DFT results

Q: What does HSE06 on r2SCAN geometries give for an O atom (bonded to 2 Ga and 1 Zn; 2.22 Å from the defect) at an O vacancy holding two H (charge 0; as two H on metals; the missing O was bonded to 3 Ga; nearest metals Ga at 1.7 Å, Ga at 1.9 Å, Ga at 2.1 Å, Zn at 2.9 Å and Ga at 3.0 Å) in a-GaZnO (Ga:Zn = 5:1) (remark: such values missed their lab check; a learned potential made the glass)?
A: The ¹⁷O quadrupole coupling C_Q (eQV_zz/h) is 4.72 MHz.

Task: estimate the HISS result for an O vacancy with added Cl near the interface of orthorhombic HfO2(100) on amorphous SiO2 (orthorhombic HfO2 side, distance to interface 1 = 0.3 Å) (remark: one site in one model; includes a wider rearrangement of the stack; the same calculation in HSE06 missed its lab check).
Answer: Fermi energy, from the orthorhombic HfO2 VBM, at which charge states +1 and -1 are equally stable 5.17 eV

Q: What does DFT (r2SCAN) give for Mn replacing Al at the coincidence interface of RuAl(110) with O-terminated α-quartz SiO2(0001) (on the most loosely packed Al site, 1.26 nm²/solute, 10:6 matched surface cells, rotated 0°, SiO2 strained by 1.1%/-1%) (remark: not checked against measurements; an idealized interface, with no sites tried inside the SiO2; the partner has distorted; the host has moments that may be an artifact; the interface was relaxed in a higher electronic state)?
A: The segregation energy from substitutional solution in the RuAl bulk (negative when the solute is bound) is 0.29 eV.

Task: estimate the LAK on r2SCAN geometries result for the 4H polytype of SiC (P6₃mc) with titanium substituted for 6.25% of its carbon atoms (3.0×10²¹ dopants per cm³) (r2SCAN cell dimensions of the dopant-free crystal, periodic neutral dopants, k site 4-fold coordinated by Si, local point group m, spin-orbit effects excluded) (remark: not checked against measurements; the structure may be peculiar to so small a cell).
Answer: calculated mean energy of the second-lowest Ti d level in the gap (above the valence band edge) 2.10 eV, calculated bottom of the second-lowest Ti d level in the gap (above the valence band edge) 1.65 eV, calculated top of the second-lowest Ti d level in the gap (above the valence band edge) 2.74 eV, filling of the second-lowest Ti d level in the gap 100 % and share on Ti of the second-lowest Ti d level in the gap 51 %

Q: What does rev-vdW-DF2 give for the reaction SiCl3* → SiCl2* + Cl* on Ni-terminated δ-Ni2Si(100) (axes b < a < c) precovered with 5.7 SiCl per nm² (slab cell with a surface area of 1.05 nm²) (remark: not checked against measurements; the layer rearranges into a higher form than its reference, and a lower one may exist)?
A: The energy of reaction with all species adsorbed separately is -0.45 eV.

Q: What does RPBE//r2SCAN+rVV10 give for the reaction GeH4(g) → GeH3* + H* (dissociative adsorption; GeH3 goes to the Ga atom and H to the P atom) at two bonded surface atoms (bare Ga and bare P) on clean (110) surface of GaP (A_cell = 1.25 nm²) (remark: not checked against measurements)?
A: The initial-state adsorption energy ΔE_ads (negative if energetically favourable) is 0.10 eV, the ΔE_rxn (separated reactants → product) is 0.42 eV and the ΔE from the isolated reactants to the product at the lowest-energy site found is -0.19 eV.

Q: What does harmonic transition-state theory on optB88-vdW//rev-vdW-DF2 give for the reaction (CH3)2NNH2* → CH3N(CH2)NH2* + H* on Ru(0001) precovered with 2.5 acac per nm² (1.59 nm² cell, acac: acetylacetonate) (remark: the same calculation in rev-vdW-DF2 missed its lab check on clean surfaces' barriers; may be too fast, as any rise to the separated fragments isn't counted)?
A: The log10 of the forward rate constant in s⁻¹ at 200 °C is 8.2, the log10 of the forward rate constant in s⁻¹ at 300 °C is 9.0 and the log10 of the forward rate constant in s⁻¹ at 400 °C is 9.6.

Q: What does ωB97M-V/SMD//B3LYP-D4 give for the aqueous cleavage of the Si-N bond of SiF3-N(CH3)SiH3 (a cluster model of SiCN) by water (helped by H3PO4) (3 further explicit waters, etchant at 1 mol/L, associative path) (remark: this method missed its lab check)?
A: The electronic energy of the reactant complex relative to the isolated reactants is -32.7 kJ mol⁻¹, the electronic energy ΔE of the first TS (formation of the silicon-oxygen bond) with the isolated reactants as zero is -31.9 kJ mol⁻¹, the relative electronic energy of the first intermediate (adduct, separated reactants = 0) is -46.5 kJ mol⁻¹, the TS2 electronic energy (2 × H transfer, vs. free reactants) is -28.4 kJ mol⁻¹, the ΔE_elec of INT2 (adduct) vs. separated reactants is -91.1 kJ mol⁻¹ and the E_el(TS3, Si–O forming) − E_el(separated reactants) is -77.3 kJ mol⁻¹.

Q: What does r2SCAN+rVV10//rev-vdW-DF2 give for TiCpCl3 adsorbed on Al-terminated Al3Ti(110) precovered with 2.9 CH3CH(CH2)CH3 per nm² (slab cell with a surface area of 1.4 nm²) (remark: the same calculation in rev-vdW-DF2 missed its lab check on clean surfaces; the program warned about an electronic state; the search may have missed a lower arrangement of the layer)?
A: The adsorption energy (negative values indicate binding) is -0.98 eV.

Task: estimate the DFT (r2SCAN) result for an extra Ar atom in amorphous Ta4N5 (in one cell, at the highest saddle of the easiest endless path, with nearby atoms Ta 2.48, Ta 2.49, N 2.59, Ta 2.62, N 2.65, N 2.71 Å away) (remark: a learned potential made the glass; no mode is imaginary here, as the unstable one also moves the host).
Answer: lowest of the three Ar vibrational frequencies with host atoms fixed 161 1/cm, frequency of the second-lowest of the three argon vibrational modes with the host held fixed 258 1/cm and argon vibrational wavenumber in the fixed host (highest of three modes) 336 1/cm

Q: What does HSE06 on r2SCAN geometries give for an O atom (bonded to 1 In, 1 Ga and 1 Zn; 3.71 Å from the defect) at interstitial H (charge -1; as a hydroxyl; nearest metals In at 2.6 Å, In at 2.6 Å, Ga at 2.7 Å, In at 2.7 Å and Ga at 3.0 Å) in non-crystalline In–Ga–Zn oxide with [In]:[Ga]:[Zn] = 3:2:1 (remark: such values missed their lab check; a learned potential made the glass; it may ionize in a larger cell; metals trap two of the electrons, and in HSE06 such forms are almost never as stable as charge +1; the sign means little, as η is near 1)?
A: The ¹⁷O quadrupole coupling C_Q (eQV_zz/h) is -3.50 MHz.

Q: What does optB88-vdW//rev-vdW-DF2 give for the reaction Ir(C2H4)2(acac)(g) + 13/2 H2(g) → Ir(s) + 2 CO(g) + 7 CH4(g) (acac: acetylacetonate) (remark: this method missed its lab check, putting depositions too far uphill)?
A: The ZPE-uncorrected reaction energy (electronic energies only) is -4.98 eV, the Gibbs free energy change at 200 °C for gaseous reactants and products each at 1 bar is -5.87 eV, the Gibbs free energy change at 300 °C for gaseous reactants and products each at 1 bar is -6.19 eV and the Gibbs free energy change at 400 °C for gaseous reactants and products each at 1 bar is -6.48 eV.